Simulation summary

Mo₃Ru₆Co (P3m1), point defect Cr_Mo (site 1 of 3), with 11.1% chromium | PBEsol | DOS within ~0.4 eV of E_F: 1.016 states/eV per atom | spin polarization P close to the Fermi level: -2.06 % | net μ_spin per cell: 4.208 μB | maximum atom-resolved spin moment: 1.327 μB
ReO3-type AlF₃, point defect Zn_Al, with 11.1% zinc | PBE | net μ_spin per cell: 1 μB | maximum atom-resolved spin moment: 0.180 μB